DFT-HSE06 predicts that hcp Fe (space group P6₃/mmc, no. 194) (+1.5% equibiaxial strain in (112̄0)) has a mean density of states in a window of roughly ±0.2 eV centred on EF of 0.828 states/eV per atom, a mean Fermi speed of 5.241 10⁵ m/s, a total energy per atom referenced to zero strain of 7.971 meV atom⁻¹ and an average in-plane stress (tensile positive) of 9.825 GPa.
DFT-PBEsol predicts that ordered Cd₀.₅Zn₀.₅S (space group P3m1, no. 156) has an E − E(P63mc) of 1.07 meV atom⁻¹.
DFT-PBEsol predicts that Ti3W2Ru (space group P4/mmm) has a formation energy from the elements of -0.22 eV atom⁻¹.
DFT-PBEsol predicts that Sc2S2O6ClF (space group Pm) has a modulus of rigidity (Hill average) of 23.08 GPa, a Hill-averaged Young's modulus of 59.99 GPa, a ν (Hill average) of 0.300, a longitudinal wave velocity of the polycrystalline aggregate of 5.533 km/s and a shear sound speed (polycrystalline) of 2.959 km/s.
DFT-PBEsol gives RbAgTe (space group P6̄m2, no. 187) a min. optical phonon freq. at Γ (imag. as negative) of 61.25 cm^-1.
DFT-PBEsol predicts that ordered Ba₀.₂₅Ca₀.₇₅S (space group Cmmm, no. 65) has a min. optical phonon freq. at Γ (imag. as negative) of 89.26 cm^-1, an average electronic part of the relative permittivity of 5.225 and a zero-frequency electronic refractive index (directional average) of 2.286.
DFT-r2SCAN predicts that CdZn₄SeTe₄ (space group R3m, no. 160) has a harmonic average of the effective mass of holes over crystal directions of 0.306 m_0.
DFT-PBEsol predicts that Sc₂AlSi₂ (space group Immm, no. 71) has a formation energy from the elements of -0.76 eV atom⁻¹.
DFT-PBEsol predicts that InGa₃S₂Te₄ (space group P1, no. 1) (remark: doubtful) has an average electronic part of the relative permittivity of 9.090 and a zero-frequency electronic refractive index (directional average) of 3.015.
DFT-PBEsol predicts that BaAlAuGa₂ (space group Imm2, no. 44) has a formation energy from the elements of -0.55 eV atom⁻¹.
BEEF-vdW predicts that Hf₂SnAs₃ (space group P4̄m2, no. 115) has a mean density of states in a window of roughly ±0.2 eV centred on EF of 0.339 states/eV per atom.
GW (G0W0 from PBEsol) gives InAlBP₃ (space group Cm, no. 8) a calculated VBM–CBM gap of 1.27 eV.